Computed values

When ZnBiF6 in R-3 (+2.4% uniaxial strain along [0001]) is calculated with PET-MAD-S 1.6 (machine-learned potential) (remark: doubtful: it relaxed to a cell whose proportions differ from the given one's by over 8%), the volume is 14 Å³ per atom.

We ran PBE+D3(BJ) on ordered In0.5Ga0.5S in P63mc and found that its bulk modulus is 33 GPa.

When rutile TiO2 in P42/mnm (+4.5% shear strain between [001] and [100]) is calculated with Buckingham (force field), the energy relative to the unstrained cell is 7.853 meV/atom and the shear stress is 5.514 GPa.

When OsSb2 in Pnnm (+2% uniaxial strain along [100], other dimensions held) is calculated with r2SCAN, the mean electron mass is 0.64 electron masses.

When Rb2CaZnF6 in P4/mmm is calculated with PBEsol, the energy of formation is -3.0 eV per atom.

When Ag3Cu3Sn2 in Pm is calculated with PBE, the bulk modulus is 92 GPa.

We ran r2SCAN on HfCr2 in P63/mmc and found that its density of states within about 0.4 eV of the Fermi level is 0.747 states/eV per atom.

When In8P5As2Sb in R3m is calculated with PET-OMat-S (machine-learned potential), the lowest optical phonon at the zone centre (negative if imaginary) is 19.57 cm⁻¹.